Calculated properties

Hf2Ti2N3 (C2/m), dilute Os solute
functional: r2SCAN meta-GGA
enthalpy of solution of Os: 2.71 eV
solution enthalpy ΔH_sol of Os at the solid solubility limit: 3.80 eV
V(cell with one Os solute) − V(pristine cell): -1.9 Å³

Hf3ZrN2 (C2/m), dilute Os solute
functional: r2SCAN meta-GGA
enthalpy of solution of Os: 1.63 eV
solution enthalpy ΔH_sol of Os at the solid solubility limit: 3.05 eV
V(cell with one Os solute) − V(pristine cell): 18.2 Å³

YZr₄N₆ (Cmcm), Os at infinite dilution
functional: r2SCAN meta-GGA
enthalpy of solution of Os: 2.22 eV
solution enthalpy ΔH_sol of Os at the solid solubility limit: 2.22 eV
V(cell with one Os solute) − V(pristine cell): -6.7 Å³

Hf₃C₂N (P3̄m1), Os at infinite dilution
functional: r2SCAN meta-GGA
enthalpy of solution of Os: 2.34 eV
solution enthalpy ΔH_sol of Os at the solid solubility limit: 2.34 eV
V(cell with one Os solute) − V(pristine cell): -5.3 Å³

Ti₃InC₂ MAX phase, Os at infinite dilution
functional: DFT (PBEsol)
enthalpy of solution of Os: 0.56 eV
solution enthalpy ΔH_sol of Os at the solid solubility limit: 0.60 eV
V(cell with one Os solute) − V(pristine cell): -3.4 Å³